formula  space group  method  remark  formation energy [eV per atom]  measured
monoclinic GeN8Si3Sn2  Pm, no. 6  PET-OMat-S (machine-learned potential)  -  -0.4  -
monoclinic MoSe2Te2W  P2_1/m, no. 11  LDA  doubtful: it includes the strain energy of another functional's geometry  -0.4  -
MoCrBi4  C2  PET-OMat-S (machine-learned potential)  -  0.4  -
cubic C4SnTi3  P-43m, no. 215  PBE  doubtful: it includes the strain energy of another functional's geometry  0.1  -
orthorhombic Mg5O6Zn  Cmmm, no. 65  PBE  doubtful: it includes the strain energy of another functional's geometry  -2.4  -
trigonal MgMnTe2  P-3m1, no. 164  LDA  not the ground state  -0.3  -
hexagonal CuMgP  P-62m, no. 189  PET-OMat-S (machine-learned potential)  -  -0.4  -
orthorhombic B4HfMg  Pmmm, no. 47  PBEsol  -  -0.6  -
orthorhombic HfO6PbSr2  Pmm2, no. 25  PBEsol  -  -2.6  -
tetragonal HfO6Pb2Ti  P4/mmm, no. 123  PBEsol  doubtful: it includes the strain energy of another functional's geometry  -2.5  -
hexagonal Mo2SSe3  P-6m2, no. 187  PBE+D3(BJ)  -  -0.8  -
cubic BiPb  Pm-3m, no. 221  LAK  -  0.2  -
trigonal HfS2Se2Sn  P3m1, no. 156  LDA  -  -1.0  -
tetragonal sodium lanthanum titanate (NaLaTi2O6)  I-42m, no. 121  RPBE  doubtful: it includes the strain energy of another functional's geometry  -2.8  -
trigonal hafnium oxide (HfO2)  P3_121, no. 152  PBE  -  -3.3  HfO2 (monoclinic, P21/c): formation enthalpy -1113 kJ/mol (298 K)
rhombohedral Au3O8Sb3Sr2  R32, no. 155  SevenNet-l3i5 (machine-learned potential)  -  -1.0  -
monoclinic Cd2F6Hg  C2/c, no. 15  SevenNet-0+D3(BJ) (machine-learned potential)  -  -1.9  -
orthorhombic Si2TaTi  Immm, no. 71  PBEsol  -  -0.5  -
PbGeO3  R32  PBE+D3  doubtful: it includes the strain energy of another functional's geometry  -1.3  -
Sn2TiNbO6  P4/mmm  PBE  -  -2.1  -
rhombohedral magnesium metasilicate (MgSiO3)  R32, no. 155  PBE  doubtful: it includes the strain energy of another functional's geometry  -2.6  MgSiO3 (I): formation enthalpy -1548.9 kJ/mol (298.15 K, HF solution calorimetry)
rhombohedral HfNbO4  R-3m, no. 166  PBEsol  -  -3.0  -
monoclinic Ge3Ni4Pt4Si5  Pm, no. 6  PBE  doubtful: it includes the strain energy of another functional's geometry  -0.5  -
tetragonal Hf2N3Nb  I4/mmm, no. 139  MACE-MPA-0 (machine-learned potential)  -  -1.5  -